DFT results

| formula | space group | functional | remark | ΔH_f [eV per atom] |
|---|---|---|---|---|
| Al3NiTi2 | P3m1 | PET-OMat-S (machine-learned potential) | - | -0.2 |
| ZnNiSb2 | P-3m1 | HSE | doubtful: it includes the strain energy of another functional's geometry | -0.2 |
| Ta2Mo3IrAl2 | P4mm | HSE | doubtful: it includes the strain energy of another functional's geometry | -0.3 |
| FeGe3Mn4 | P4/mmm | PET-OMat-S (machine-learned potential) | - | 0.0 |
| ordered La2Te1.5Se0.5S | Pm | DFT-LDA | doubtful: it includes the strain energy of another functional's geometry | -1.6 |
| SrCaZn | P4/nmm | PET-MAD-S 1.6 (machine-learned potential) | - | -0.1 |
| AlMg2Si | Amm2 | DFT-LDA | - | 0.0 |
| Ti3Pt2Ga | P4/mmm | r²SCAN | - | -0.8 |